HSE06 predicts that SrBe4O5 [C2] has a theoretical bandgap of 6.02 eV.
r2SCAN predicts that MnFe3Co4 [R-3m] has a volumetric mass density of 8.27 g/cm3, a decomposition energy (negative if stable) of -3 meV per atom, an atomization energy per atom of 4.75 eV atom⁻¹ and an electronic density of states at the Fermi level N(EF) of 0.17 per eV per atom.
r2SCAN predicts that ordered CdSn0.6Ge0.4N2 [I-4] has a volumetric mass density of 6.87 g/cm3, a decomposition energy (negative if stable) of 89 meV per atom and an atomization energy per atom of 3.50 eV atom⁻¹.
r2SCAN predicts that Ta6Co8Be15 [Fm-3m] has a heat of formation of -0.29 eV atom⁻¹.